compound; symmetry; method; density of states within about 0.2 eV of the Fermi energy [states/eV per atom]; ⟨v_F⟩ [10⁵ m/s]
SnN; Fm-3m; LDA; 0.452; 8.136